First-principles data

Formula  Symmetry  Functional  Wavelength of the reflectance dip [nm]  dip reflectivity R_dip [%]
ScZrPd2  P4/mmm, No. 123  r2SCAN  410  27